Computed values

compound  space group  case  theory  scalar surface stress ½ Tr f (positive if tensile) [N/m]
CaNi2As2  I4/mmm  (001) surface, ending in half a plane of Ca over As  r2SCAN meta-GGA  1.3
Ni2Ge  Pnma  (001) surface, ending in Ni over Ge  r2SCAN meta-GGA  2.5